Computed values

Calculations on the Σ41 (910)[001] symmetric tilt grain boundary in bcc W with DFT-r2SCAN (remark: not checked against measurements; may depend on the cell's size) yield a work of separation to the crystal's plain, relaxed faces of 6.68 J/m². With r2SCAN+rVV10, we obtain for the reaction [C6H6N]* + MoCl5 → Cl* + [C6H6N]MoCl4 at a full inhibitor layer of aniline (bound by aniline + OH* → C6H6N* + H2O; 4.2 per nm²) on amorphous HfO$_2$ with 6.7 OH per 100 Å² of surface (surface cell area 1.19 nm²) (remark: not checked against measurements; one patch of a glass that a learned potential made) a reaction energy (from the separated reactants to the adsorbed products) of -1.84 eV. With RPBE-D3//r2SCAN+rVV10, we obtain for Zr(OMe)4 adsorbed on hydroxylated α-Al2O3(0001), with 15.3 bridging OH per nm² (0.73 intact molecules per nm²) (remark: not checked against measurements; counts from the monomer, though the vapour can be largely dimers) an adsorption energy (negative if bound) of -1.52 eV. With DFT-r2SCAN, we obtain for β-Ga2O3 (C2/m) with Zr on 8.33% of the Ga sites (3.2×10²¹ cm⁻³) (periodic array of neutral dopants, site beside 6 O, at the undoped r2SCAN lattice, no spin-orbit coupling) (remark: not checked against measurements) a dopant scattering potential for electrons (rms matrix element times cell volume, between states 0.87 Å⁻¹ apart and 1.74 eV from the band edge) of 23 eV Å³. Calculations on the reaction Si-H* + Hf(MeCp)2Me(OMe) → Si-Me* + HfH(MeCp)2(OMe) (Hf(MeCp)2Me(OMe) = methoxo(methyl)bis(methylcyclopentadienyl)hafnium) on Si(100)-2×1:H, with a single H on every dimer atom (A = 1.18 nm², P = 10 Pa) with transition-state theory on optB88-vdW//r2SCAN+rVV10 (remark: r2SCAN+rVV10 missed its lab check on sticking probabilities; with estimated vibrations) yield a log10 of the rate constant of the reaction from the adsorbed state in s⁻¹ (250 °C) of -2.2. Calculations on Al(CH3CH(CH2)CH3)3* + TiI4* → Al(CH3CH(CH2)CH3)3I* + TiI3* on the Al-terminated Al3Ti(110) surface with harmonic transition-state theory on r2SCAN+rVV10//rev-vdW-DF2 (remark: the same calculation in rev-vdW-DF2 missed its lab check on barriers; may include the slab's own magnetism) yield a log10 of the forward rate constant in s⁻¹ (200 °C, per site at unit coverages) of 9.9, a log10 of the forward rate constant in s⁻¹ (300 °C, per site at unit coverages) of 10.4, a log10 of the forward rate constant in s⁻¹ (400 °C, per site at unit coverages) of 10.8 and a log10 of the backward rate constant in s⁻¹ (300 °C, per site at unit coverages) of 10.2. Calculations on rock salt AlN with Ca on 8.33% of the cation sites and Ti on 8.33% of the cation sites (stress-free, one quasi-random Al40Ca4Ti4N48 cell) with HSE06 on r2SCAN+rVV10 geometries (remark: not checked against measurements) yield a highest filled level relative to the wurtzite phase's (aligned at the anions) of 0.30 eV and a lowest empty level relative to the wurtzite phase's (aligned at the anions) of -0.20 eV. Calculations on CH$_3$* → CH$_2$* + H* on Al/Co-terminated CoAl(110) with rev-vdW-DF2 (remark: not checked against measurements) yield a reaction energy (each species adsorbed separately) of -0.11 eV. Calculations on the reaction SiHCl2* → SiCl2* + H* on Rh(111) with rev-vdW-DF2 (remark: the saddle is mainly another motion than the bond's breaking) yield a Si-H distance in the transition state (breaking bond) of 1.50 Å, a magnitude of the transition state's imaginary frequency (rigid slab) of 99 cm-1, a net Bader charge on the adsorbate in the transition state of 0.14 e and a zero-point correction to the forward barrier of -0.02 eV. With DD-PBE0, we obtain for nitrogen substituting for oxygen in amorphous indium gallium zinc oxide (In:Ga:Zn = 3:2:1) (O site originally coordinated by two Ga (1.86, 1.95 Å) and one In (2.15 Å), Fermi level at the CBM, referenced to ½N$_2$ and ½O$_2$) (remark: a learned potential made the glass; not checked against measurements, and a related check on crystals missed; one site in one model) a formation energy (charge +1) of 5.47 eV and a formation energy (charge -1) of 3.49 eV. With LAK on r2SCAN geometries, we obtain for an O atom (bonded to 4 In; 2.86 Å from the defect) at interstitial H (charge -1; as H on metal; nearest metals Ga at 1.9 Å, In at 2.0 Å, Zn at 2.5 Å, In at 3.0 Å and In at 3.1 Å) in amorphous In-Ga-Zn oxide (In:Ga:Zn = 2:1:1) (remark: such values missed their lab check; a learned potential made the glass; usually not the lowest form at this charge) a quadrupole coupling C_Q of ¹⁷O of 1.98 MHz. Calculations on an isolated neutral Ni–Pt atom pair (lowest electronic state found, unrestricted calculation) with scalar-relativistic CCSD(T) (remark: unlike r2SCAN's) yield a net number of unpaired spins (1.1 Å apart) of 0.00, a net number of unpaired spins (1.2 Å apart) of 0.00, a net number of unpaired spins (1.3 Å apart) of 0.00 and a net number of unpaired spins (1.4 Å apart) of 0.00. Calculations on the mean line of the regular Al atoms inside the amorphous Al2O3 in a stack of amorphous Al$_2$O$_3$ on single-layer WSe$_2$ with PBEsol ΔSCF on HSE06+D3(BJ) geometries (remark: one small model of the interface) yield a core-level Al 2p binding energy (from the valence band maximum of monolayer WSe2, calibrated to one measured line) of 74.52 eV. With LC-ωPBE-D3(BJ)/SMD//B3LYP-D4, we obtain for the aqueous cleavage of the Si-O bond of SiH(OH)2-OSiH3 (a cluster model of hydrogen silsesquioxane) by acid hydrolysis with H3O⁺ (associative pathway, 3 additional explicit waters, etchant concentration 1 mol/L) (remark: this method missed its lab check; probably too high, as the hydronium must stay beside the bond) a Gibbs energy of the reactant complex relative to the separated reactants (25 °C) of 35.8 kJ/mol, a Gibbs energy of the first transition state relative to the separated reactants (Si-O forms and H transfer, 25 °C) of 85.0 kJ/mol, a Gibbs energy of the intermediate relative to the separated reactants (adduct, 25 °C) of 80.7 kJ/mol, a Gibbs energy of the second transition state relative to the separated reactants (Si-O breaks and H transfer, 25 °C) of 82.5 kJ/mol and a Gibbs energy of the product complex relative to the separated reactants (25 °C) of 49.9 kJ/mol. Calculations on the reaction Ni* + Hacac(g) → Ni(acac)* + H* (on O) at a top Ni atom (originally bonded to 5 O) on (100)-oriented NiO with a clean surface (1.38 nm² supercell) with rev-vdW-DF2//r2SCAN+rVV10 (remark: not checked against measurements) yield a reaction energy of the ligand's uptake of -0.98 eV. With r2SCAN on HSE06 geometries, we obtain for W on In's site next to a vacancy of Ga in InGaZnO4 [P2/m] (Ga and Zn ordered in rows, charge +2, spin 1, on the In site with 6 O at a mean 2.19 Å, about C1 symmetry, nucleus: Ga with 5 O at 1.82 to 2.16 Å, 2.16 Å from the atom with the most spin) (remark: the isotropic part lacks core polarization; in a test radical the isotropic part was over 25% off the all-electron value) an isotropic ⁶⁹Ga hyperfine coupling a of -27.2 MHz and an axial ⁶⁹Ga hyperfine coupling b (A∥ = a + 2b) of -0.47 MHz.